Computed values

When Ba4SiGeS4Se4 (Pm) is calculated with PBEsol, the average electron effective mass is 0.56 m_0.
When KBrCl2 (P63/mmc) is calculated with PBEsol (remark: doubtful), the hole effective mass (harmonic mean over directions) is 2.326 m_0.
We ran PBEsol on LaPtPdIn (R3m) and found that its direction-averaged resistivity scaling figure of merit (ρ0λ) is 13.03 10⁻¹⁶ Ω m², its ρλ perpendicular to the c-axis is 10.64 10⁻¹⁶ Ω m², its ρλ along the c-axis is 23.62 10⁻¹⁶ Ω m², its Poisson's ratio (Hill) is 0.333, its longitudinal wave velocity of the polycrystalline aggregate is 3.580 km s⁻¹ and its isotropic aggregate VS is 1.790 km s⁻¹.
We ran r2SCAN on MgAg2SiS4 (P-42m) (remark: doubtful) and found that its c-axis κ_lat at 300 K is 0.844 W m-1 K-1.
We ran HSE06 on CdZn4Se4Te (R3m) (+1.6% (11-20) biaxial strain) and found that its calculated direct gap Eg,dir is 0.473 eV, its E_strain is 4.216 meV/atom and its average in-plane stress (σxx + σyy)/2 (tensile > 0) is 1.655 GPa.
We ran optB88-vdW on InGa3Al2P2As4 (P1) and found that its calculated bandgap energy is 0.92 eV.
We ran vdW-DF3-opt1 on CdSe (Fm-3m) (at 0.5 GPa) (remark: without LO-TO splitting) and found that its maximum zone-center phonon frequency (no LO-TO splitting) is 101 cm⁻¹. Measurements on CdSe (wurtzite, P63mc) at ambient pressure find a zone-centre TO phonon of 169.1 cm⁻¹ (A1, Raman).
When B2NP (I-42d) is calculated with GFN1-xTB (tight binding), the lowest zone-center optical phonon frequency (negative if imaginary) is 377.9 cm⁻¹.
When LiNbOsSi (F-43m) is calculated with LDA, the bulk modulus K is 216 GPa.
We ran PBEsol on Ba2ZnF6 (P-3m1) (-1.5% uniaxial strain along [0001]) and found that its calculated direct gap Eg,dir is 5.867 eV.
When MnAgZnIn (P4mm) is calculated with LDA (remark: doubtful: it relaxed to a cell whose proportions differ from the given one's by over 8%), the calculated bandgap energy is 0.00 eV.
When FeBe3 (P4/mmm) (+0.8% uniaxial strain along [110]) is calculated with MACE-MPA-0 (machine-learned potential) (remark: not the ground state), the highest zone-center phonon frequency of the computed cell is 574.8 cm⁻¹, the E_strain is 0.321 meV/atom and the uniaxial tensile stress (negative in compression) is 1.551 GPa.